Computed values

In₂PSb (space group C2/m, #12) by DFT (r2SCAN) -> bulk modulus 66 GPa
In₃Ga₂As₅ (space group R3m, #160), +1.5% biaxial strain in the (0001) plane by SevenNet-l3i5 (machine-learned potential) -> energy relative to the unstrained cell 3.549 meV/atom, mean in-plane stress, positive in tension 1.364 GPa
Y₅SbBi₄ (space group Immm, #71) by hybrid DFT (HSE06) -> computed band gap 0.00 eV
NbRh5 (space group Cmmm), -1.2% biaxial strain in the (001) plane by hybrid DFT (HSE06) -> computed band gap 0.00 eV
Pb₃SnS₄ (space group C2/m, #12), -1.5% biaxial strain in the (001) plane by HSE03 (remark: doubtful: the gap is so narrow that the bands may be crossed or inverted) -> computed band gap 0.09 eV
HgSnSe₂ (space group P4/mmm, #123) by DFT (r2SCAN) -> lowest optical phonon at the zone centre (negative if imaginary) -25.55 cm⁻¹
In₃Al₂P₂As₃ (space group R3m, #160) by DFT (PBEsol) -> transverse speed of sound in a polycrystal 2.672 km/s, elastic Debye temperature 304.0 K
YScAl₂N₄ (space group C2/m, #12), -1.2% biaxial strain in the (010) plane by DFT (PBEsol) (remark: without LO-TO splitting) -> highest zone-center phonon frequency 678 cm-1